Calculated properties

Calculations on an O vacancy with added 2 F near the interface of orthorhombic Hf0.5Zr0.5O2(100) on amorphous SiO2 (at a depth of 0.3 Å in orthorhombic Hf0.5Zr0.5O2, measured from interface 1) with hybrid DFT (HSE06) (remark: one site in one model; this method missed its lab check) yield a Fermi energy, from the orthorhombic Hf0.5Zr0.5O2 VBM, at which charge states +1 and 0 are equally stable of 1.11 eV.